First-principles data

Within r2SCAN-D4//ωB97X-D3(BJ), the gas-phase ion-pair formation e⁻ + MoMe3 → MoMe2⁺ + CH3⁻ + e⁻ (remark: not checked against measurements) is found to have a thermochemical threshold energy at 0 K of 10.04 eV.
Within HSE06 hybrid DFT, V,N-codoped monoclinic HfO2 (P21/c) with V on 3.12% of cation sites and N on 1.56% of anion sites (0 GPa, Hf31VO63N quasirandom supercell, single configuration) (remark: not checked against measurements) is found to have a calculated band gap (counting any defect levels) of 3.96 eV.
F on O's site in amorphous In-Ga-Zn oxide (In:Ga:Zn = 3:2:1) (charge -1, as a fluoride ion, with two electrons trapped near it, with F bonded to In at 2.22 Å, In at 2.31 Å, In at 2.36 Å) was studied in r2SCAN meta-GGA (remark: a learned potential made the glass; in a larger cell the conduction band may take its electrons), where its highest harmonic wavenumber of the defect's atoms, with the host held equals 323 cm-1 and its Bader charge of that F equals -0.80 e.
Within optB88-vdW//rev-vdW-DF2, the reaction 3 Mo(C6H6)2(g) + SiH3N(CH3)2(g) → Mo3Si(s) + 6 C6H6(g) + CH3NCH2(g) + 2 H2(g) (remark: this method missed its lab check, putting depositions too far uphill) is found to have an electronic reaction energy of -4.51 eV, a reaction free energy with each gas at 1 bar (200 °C) of -8.18 eV, a reaction free energy with each gas at 1 bar (300 °C) of -8.89 eV and a reaction free energy with each gas at 1 bar (400 °C) of -9.61 eV.
Within ωB97M-V//ωB97X-D3(BJ), gaseous CoI(CO)2⁻ (anion of: dicarbonyliodocobalt) (remark: spin-contaminated) is found to have a ground-state spin multiplicity of 2.
the reaction Ru(EtCp)(dmpd)* + H* → Ru(EtCp)* + Hdmpd* on Ru(0001) (Hdmpd: 2,4-dimethyl-1,3-pentadiene, dmpd: 2,4-dimethylpentadienyl) was studied in rev-vdW-DF2 (remark: this method puts whole depositions too far uphill; an adsorbed state has a lower form, perhaps behind a barrier), where its reaction energy (each species adsorbed separately) equals -2.26 eV.
an O vacancy near the interface of SiO2 on Si(001) (0.0 Å into the Si from interface 1, total charge 0, reaction: Si-Si + H2O → Si-OH + H-Si) was studied in HSE06 hybrid DFT (remark: one path at one site in one model; the bonds that change differ from those named; may include a change elsewhere in the stack; not checked against measurements), where its forward barrier equals 2.11 eV, its reverse barrier equals 2.24 eV and its reaction energy (final less initial state) equals -0.13 eV.
Within DFT (PBEsol), magnesium- and germanium-codoped wurtzite GaN, with 25% and 25% of cation sites occupied, respectively (fully relaxed, single Ga24Mg12Ge12N48 SQS, single domain) (remark: not checked against measurements) is found to have a piezoelectric constant e33 of 0.93 C/m², a piezoelectric constant e31 of -0.44 C/m², a piezoelectric constant e15 of -0.29 C/m² and a piezoelectric constant e31,f of a clamped film of -0.70 C/m².
The intrinsic stacking fault on (111) in Ir (Fm-3m) was studied in PBEsol on r2SCAN geometries, where its fault energy equals 387 mJ/m².
An inhibitor layer of methanesulfonic acid (bound by MeSO3H + OH* → CH3SO3* + H2O) on a-Al2O3 with a surface OH coverage of 7.2 per nm² (slab cell with a surface area of 1.11 nm²) was studied in optB88-vdW//r2SCAN+rVV10 (remark: r2SCAN+rVV10 missed its lab check on layers' densities and losses; one patch of a glass that a learned potential made; the slab has a lower form), where its saturation coverage (until sites run out or further molecules gain over 1.0 eV less than the first) equals 3.6 molecules per nm².
the reaction Mo(PhEt)* → Mo* + PhEt* on Mo(110) precovered with 8.0 O per nm² (1.12 nm² cell, PhEt: ethylbenzene) was studied in harmonic transition-state theory on r2SCAN+rVV10//rev-vdW-DF2 (remark: the same calculation in rev-vdW-DF2 missed its lab check on clean surfaces' barriers; the layer rearranges into a higher form than its reference, and a lower one may exist; only an estimate, as no saddle converged), where its log10 of the backward rate constant in s⁻¹ (300 °C, per site at unit coverages) equals -2.4.
An O atom (bonded to 1 Ga and 2 Zn; to 1 Ga and 3 Zn without the defect; 2.79 Å from the defect) at an O vacancy holding one H (charge -1; as H on metal; the missing O was bonded to 1 Ga and 3 Zn; nearest metals Zn at 2.0 Å, Ga at 2.2 Å, Zn at 2.5 Å, Zn at 2.5 Å and Zn at 2.7 Å) in a-InGaZnO4 at a low density of 5.53 g/cm³ was studied in r2SCAN meta-GGA (remark: not checked against measurements; a learned potential made the glass; it may ionize in a larger cell; metals trap two of the electrons, and in HSE06 such forms are almost never as stable as charge +1; without the cell's charged background, about 0.2 eV higher per unit of positive charge; with the core hole its sign may differ), where its initial-state O 1s binding-energy shift (relative to its element's mean in the defect-free film) equals -0.83 eV and its initial-state O 1s binding-energy shift (relative to the same atom without the defect) equals -0.36 eV.
The reaction O-H* + HfCp2Cl2 → O-Hf(C5H5)Cl2* + CpH (HfCp2Cl2 = dichlorobis(cyclopentadienyl)hafnium) at a full inhibitor layer of butanethiol (bound by BuSH + OH* → C4H9S* + H2O; 3.3 per nm²), less one molecule per cell, on amorphous HfO2 with 6.7 OH per nm² (1.19 nm² cell) was studied in ωB97M-V//r2SCAN+rVV10 (remark: not checked against measurements; from a constrained structure, not a true saddle; one patch of a glass that a learned potential made), where its transition-state energy (relative to the separated reactants) equals 0.28 eV, its activation barrier (from the adsorbed state) equals 1.23 eV and its shift of the transition-state energy by the inhibitor (inhibited less uninhibited surface, each at its best site) equals 0.94 eV.
the aqueous Ge(OH)3-OGe(OH)3 + H2SO4 reaction (Ge–O cleavage, GeO2 cluster model) (3 additional explicit water molecules, 1 M preassociated etchant, alternative associative pathway, not the lowest path found) was studied in PBE0-D3(BJ)/SMD//B3LYP-D4 (remark: this method missed its lab check), where its Gibbs energy barrier at 25 °C (largest rise from the reactants or any minimum reached first) equals 36.3 kJ/mol.
monoclinic AgAuTe4 (P2/c) (relaxed using the r2SCAN functional, b the shortest axis and c the longest) was studied in r2SCAN + Boltzmann transport with a constant mean free path (remark: not checked against measurements; without dispersion, so weakly bound layers or chains may lie too far apart; its Fermi surface is small, so slight doping could change this greatly; it has a gap, or nearly one, in some functional, so may be no metal), where its transverse orbital magnetoresistance Δρ/ρ (averaged over three axes, with field times mean free path at 100 T nm) equals 6.4 %, its transverse orbital magnetoresistance Δρ/ρ (averaged over three axes, with field times mean free path at 1000 T nm) equals 350 %, its longitudinal orbital magnetoresistance Δρ/ρ (averaged over three axes, with field times mean free path at 100 T nm) equals 1.6 % and its longitudinal orbital magnetoresistance Δρ/ρ (averaged over three axes, with field times mean free path at 1000 T nm) equals 15 %.
Within r2SCAN+rVV10, the reaction Hf(NMe2)4 → Hf(NMe2)3* + NMe2* (dissociative adsorption) on clean GaN(10-10) (lateral cell area of 0.99 nm²) (remark: not checked against measurements; other bonds change too) is found to have a reaction energy (from the separated reactants to the product) of -4.34 eV.